DFT results

4H-silicon carbide, Br atom occupying a C lattice site, polytype: 4H, site: C (hexagonal), charge: +3 e
functional: r2SCAN meta-GGA
on-site spring constant k_min of bromine in the most compliant direction: 14.7 eV/Å²
intermediate principal value of the onsite force-constant tensor Φii of the bromine atom: 14.9 eV/Å²
on-site force constant of Br along the stiffest direction: 14.9 eV/Å²

diamond (carbon), Br substitutional, net charge +1 e
functional: r2SCAN meta-GGA
on-site spring constant k_min of bromine in the most compliant direction: 30.1 eV/Å²
intermediate principal value of the onsite force-constant tensor Φii of the bromine atom: 39.2 eV/Å²
on-site force constant of Br along the stiffest direction: 39.2 eV/Å²

alpha-gallium nitride, Br atom occupying a N lattice site, net charge +2 e
functional: HSE06 hybrid DFT
Br self-force constant (same in all directions): 11.6 eV/Å²

MgO (magnesium oxide) in No. 225, Br atom occupying an O lattice site, net charge +1 e
functional: r2SCAN meta-GGA
Br self-force constant (same in all directions): 18.8 eV/Å²